| Crystal | Symmetry | Case | Theory | Remark | Isotropic ⁵⁹Co hyperfine coupling a [MHz] | Axial ⁵⁹Co hyperfine coupling b (A∥ = a + 2b) [MHz] |
|---|---|---|---|---|---|---|
| BN | F-43m | Co on B's site, charge -1, spin 3/2, about Td symmetry, nucleus: Co with 4 N at 1.82 Å, part of the defect and with the most spin | DFT-HSE06 | transition-metal guests' couplings missed their lab check; the orbital term is left out, and may be large | -94.6 | 0.00 |
| gallium arsenide | - | cobalt interstitial (Coᵢ), charge +1, spin 1, about Td symmetry, nucleus: Co with 4 Ga at 2.57 Å and 6 As at 2.83 Å, part of the defect and with the most spin | DFT-HSE06 | transition-metal guests' couplings missed their lab check; the orbital term is left out, and may be large | -136 | 0.00 |
| magnesium oxide | - | cobalt dopant on a magnesium site (Co_{Mg}), charge -1, spin 1, about Oh symmetry, nucleus: Co with 6 O at 2.21 Å, part of the defect and with the most spin | PBEsol on HSE06 geometries | transition-metal guests' couplings missed their lab check; the orbital term is left out, and may be large | -161 | 0.00 |
| hafnium silicate | #141 | cobalt dopant on a hafnium site (Co_{Hf}), charge -1, spin 2, about C2v symmetry, nucleus: Co with 6 O at 2.03 to 2.12 Å, part of the defect and with the most spin | r²SCAN on HSE06 geometries | transition-metal guests' couplings missed their lab check; the orbital term is left out, and may be large; in a test radical the isotropic part was over 25% off the all-electron value | -143 | 41.7 |
| monoclinic ZrO2 | P21/c | Co on Zr's site, charge +1, spin 2, about C1 symmetry, nucleus: Co with 6 O at 1.73 to 2.19 Å, part of the defect and with the most spin | PBEsol on HSE06 geometries | transition-metal guests' couplings missed their lab check; a lower, rearranged state exists; the ground state is unsure; another electronic state than HSE06's; the orbital term is left out, and may be large | -70.2 | 4.59 |
| diamond-cubic Ge | Fd-3m | Co on Ge's site, at the measured lattice, charge -1, spin 1, about C3v symmetry, nucleus: Co with 4 Ge at 2.36 to 2.39 Å, part of the defect and with the most spin | DD-PBE0 on HSE06 geometries | transition-metal guests' couplings missed their lab check; a mean over unlike nuclei or directions; sensitive to the k-mesh; the orbital term is left out, and may be large | -50.8 | -26.7 |
| C | Fd-3m | Co on C's site, charge -1, spin 1, about C3v symmetry, nucleus: Co with 4 C at 1.76 Å, part of the defect and with the most spin | PBEsol on HSE06 geometries | transition-metal guests' couplings missed their lab check; the orbital term is left out, and may be large | -23.5 | -98.0 |
| silicon | - | zinc-cobalt pair (Zn_{Si}–Coᵢ), charge -1, spin 1, about C3v symmetry, nucleus: Co with 1 Zn at 2.40 Å and 9 Si at 2.48 to 2.78 Å, part of the defect and with the most spin | DD-PBE0 on HSE06 geometries | transition-metal guests' couplings missed their lab check; the orbital term is left out, and may be large | -116 | 15.7 |